Co₄Ge₃InY₂ (P4̄m2, tetragonal)
functional: DFT (r2SCAN)
V_zz(Y): 4.17 ×10²¹ V/m²
electric field gradient asymmetry η at the yttrium nucleus: 0.27
V_zz(In): -13.4 ×10²¹ V/m²
electric field gradient asymmetry η at the indium nucleus: 0.16
absolute value of the nuclear quadrupole coupling constant of indium: 250 MHz
maximum indium nuclear quadrupole resonance (NQR) frequency: 41.5 MHz